added Ir atom in a-Si<sub>3</sub>N<sub>4</sub>, charge -1, Fermi level at mid-gap, mean over cells' lowest sites by r2SCAN (remark: not checked against measurements; a learned potential made the glass; the guest binds to a flaw of the glass in some cells; the glass settled further in some cells) => solution energy with bulk iridium as the reference state 1.77 eV, formation energy with μ_Ir set to the energy of an isolated Ir atom -5.34 eV
one excess Ca atom in organosilicate low-k dielectric (SiCOH) with 1/4 of bridges as CH<sub>2</sub>, charge +2, Fermi level at mid-gap, mean over cells' lowest sites by r2SCAN+rVV10 on r2SCAN geometries (remark: not checked against measurements; the glass is a bond-switching model) => solution energy with bulk calcium as the reference state -0.96 eV, formation energy with μ_Ca set to the energy of an isolated Ca atom -3.20 eV
added Zr atom in a-Ti<sub>42</sub>C<sub>17</sub>N<sub>41</sub>, relaxed from the largest voids, mean over sites by RPBE on r2SCAN geometries (remark: not checked against measurements; a learned potential made the glass) => solution energy with bulk zirconium as the reference state -1.55 eV
Ti<sub>2</sub>AlN (space group #194), Co<sub>Al</sub> center by RPBE on r2SCAN geometries (remark: not checked against measurements) => solution energy of Co relative to bulk Co and bulk Al 1.11 eV
a-SiC:H (42 at.% H, Si<sub>40</sub>C<sub>44</sub>H<sub>60</sub>), one Xe atom, at one cell's lowest site, centred 2.87 Å from the nearest atom of the undisturbed glass, closest contact Xe to H 2.90 Å by rev-vdW-DF2 on r2SCAN+rVV10 geometries (remark: not checked against measurements; the glass is a bond-switching model) => solution energy E<sub>sol</sub> (gas-phase reference, negative = bound) -0.39 eV
ditungsten nitride (space group #141), Cu<sub>W</sub> center by r2SCAN (remark: not checked against measurements; the host's order may not be its lowest; the ideal crystal is unstable in this method) => solution energy of Cu relative to bulk Cu and bulk W 0.41 eV
an extra Ba atom in organosilicate glass (SiCOH) with two methyl groups to three Si, charge 0, mean over cells' lowest sites by DD-PBE0 on r2SCAN geometries (remark: not checked against measurements; the glass is a bond-switching model) => formation energy with μ_Ba set to the energy of an isolated Ba atom -1.37 eV
one Sr atom dissolved in the fluorosilicate dielectric (SiOF) with 7% F, charge +2, Fermi level at mid-gap, mean over cells' lowest sites by PBEsol on r2SCAN geometries (remark: not checked against measurements; the glass is a bond-switching model) => solution energy with bulk strontium as the reference state -2.12 eV, formation energy with μ_Sr set to the energy of an isolated Sr atom -3.93 eV
niobium monocarbide (space group #225), H<sub>i</sub> center, most stable site, H next to 1 C, H taken from H2 gas by r2SCAN (remark: not checked against measurements; the defect's cell may have distorted, which slightly raises its energy) => solution energy without ZPE correction 1.90 eV, E<sub>sol</sub> (with ZPE) 2.05 eV
Ru<sub>2</sub>Al<sub>3</sub> (space group #139), V_Ru–O complex, O next to 5 Al, including the vacancy's formation, O taken from H2O with release of H2, removed Ru referred to the pure element by r2SCAN+rVV10 on rescaled r2SCAN geometries (remark: not checked against measurements) => solution energy without ZPE correction 1.23 eV, dissolution energy with r2SCAN zero-point correction 1.00 eV
an extra Al atom in amorphous HfO2, charge +1, Fermi level at mid-gap, mean over cells' lowest sites by PBEsol on r2SCAN geometries (remark: not checked against measurements; a learned potential made the glass; charge or spin leaves the guest in some cells; the glass settled further in some cells) => solution energy with bulk aluminum as the reference state -0.95 eV, formation energy with μ_Al set to the energy of an isolated Al atom -4.76 eV
added Mg atom in a-Al<sub>2</sub>SiO<sub>5</sub>, charge +2, Fermi level at mid-gap, mean over cells' lowest sites by PBEsol on r2SCAN geometries (remark: not checked against measurements; a learned potential made the glass) => solution energy with bulk magnesium as the reference state -2.20 eV, formation energy with μ_Mg set to the energy of an isolated Mg atom -3.92 eV
amorphous AlN, one Ar atom, at one cell's lowest site, centred 2.19 Å from the nearest atom of the undisturbed glass, closest contact Ar to N 2.46 Å by r2SCAN on r2SCAN+rVV10 geometries (remark: not checked against measurements; a learned potential made the glass) => solution energy E<sub>sol</sub> (gas-phase reference, negative = bound) 3.65 eV
RuAl (space group Pm-3m), P trapped at a vacancy of Al, P next to 8 Ru and 6 Al, including the vacancy's formation, P taken from PH3 with release of H2, removed Al referred to the pure element by RPBE on rescaled r2SCAN geometries (remark: not checked against measurements) => solution energy without ZPE correction 0.04 eV, dissolution energy with r2SCAN zero-point correction -0.14 eV
ScAl (space group #221), V_Sc–O complex, O next to 2 Al and 3 Sc, including the vacancy's formation, O taken from O2 gas, removed Sc referred to the pure element by PBEsol on rescaled r2SCAN geometries (remark: not checked against measurements; a site further from the vacancy may bind it more) => solution energy without ZPE correction -3.36 eV, dissolution energy with r2SCAN zero-point correction -3.33 eV
amorphous sp²-bonded BN, one Xe atom, at one cell's lowest site, centred 3.12 Å from the nearest atom of the undisturbed glass, closest contact Xe to B 3.16 Å by r2SCAN on r2SCAN+rVV10 geometries (remark: not checked against measurements; the glass is a bond-switching model) => solution energy E<sub>sol</sub> (gas-phase reference, negative = bound) 0.34 eV
added Cu atom in a-Zn<sub>2</sub>SiO<sub>4</sub>, charge +1, Fermi level at mid-gap, mean over cells' lowest sites by PBEsol on r2SCAN geometries (remark: not checked against measurements; a learned potential made the glass) => solution energy with bulk copper as the reference state 0.30 eV, formation energy with μ_Cu set to the energy of an isolated Cu atom -3.78 eV
interstitial Ga atom in hydrogenated amorphous carbon (a-C:H) containing 36 at.% H, charge +1, Fermi level at mid-gap, mean over cells' lowest sites by r2SCAN+rVV10 on r2SCAN geometries (remark: not checked against measurements; the glass is a bond-switching model; the glass settled further in some cells) => solution energy with bulk gallium as the reference state 2.59 eV, formation energy with μ_Ga set to the energy of an isolated Ga atom -0.45 eV
tungsten disilicide (space group #139), Ag<sub>Si</sub> center, rich limits set by the pure elements or spontaneous vacancies, ignoring other compounds by PBEsol on r2SCAN geometries (remark: not checked against measurements; may not be converged with the cell's size) => solution energy of Ag under W-rich conditions, relative to bulk Ag 2.03 eV, solution energy of Ag under Si-rich conditions, relative to bulk Ag 2.70 eV
tungsten (space group #229), Ti<sub>W</sub> center by PBEsol on r2SCAN geometries (remark: not checked against measurements) => impurity formation energy of Ti with μ_Ti = E<sub>bulk</sub>(Ti) -0.87 eV
an extra Ru atom in borosilicate glass with four B to 15 Si, charge +3, Fermi level at mid-gap, mean over cells' lowest sites by r2SCAN (remark: not checked against measurements; the glass is a bond-switching model) => solution energy with bulk ruthenium as the reference state 11.07 eV, formation energy with μ_Ru set to the energy of an isolated Ru atom 4.80 eV
interstitial Mo atom in borosilicate glass with a B:Si ratio of 4:15, charge +1, Fermi level at mid-gap, mean over cells' lowest sites by r2SCAN (remark: not checked against measurements; the glass is a bond-switching model) => solution energy with bulk molybdenum as the reference state 4.31 eV, formation energy with μ_Mo set to the energy of an isolated Mo atom -1.30 eV
interstitial In atom in borosilicate glass with a B:Si ratio of 4:15, charge +3, Fermi level at mid-gap, mean over cells' lowest sites by HSE06 on r2SCAN geometries (remark: not checked against measurements; the glass is a bond-switching model) => formation energy with μ_In set to the energy of an isolated In atom 4.53 eV
PtAl2 (space group Fm-3m), Cl trapped at a vacancy of Al, Cl next to 4 Pt and 6 Al, including the vacancy's formation, Cl taken from Cl2 gas, removed Al referred to the pure element by PBEsol on rescaled r2SCAN geometries (remark: not checked against measurements) => solution energy without ZPE correction 1.96 eV, dissolution energy with r2SCAN zero-point correction 1.97 eV